At the r2SCAN+rVV10 level, GeSb<sub>4</sub>STe<sub>6</sub> (P-3m1) shows a volume of 30.5 Å3/atom. At the rVV10 level, CrCu<sub>2</sub>S<sub>4</sub> (I-42m) shows a volume of 19.9 Å3/atom.